Crystal, Space group, Theory, Result
"HfO2: polar orthorhombic HfO2 with 1 C and 1 Zr added, and 1 Hf and 2 O removed, in charge state +2, structure 7088f2", -, PBEsol, ΔE vs. initial structure 1.21 eV
Li3YSb2 (lithium yttrium antimonide), #164, r2SCAN+rVV10, volumetric mass density 4.63 g/cc; E_hull (compound itself excluded from the hull) -19 meV/atom; atomisation energy per atom 3.44 eV atom⁻¹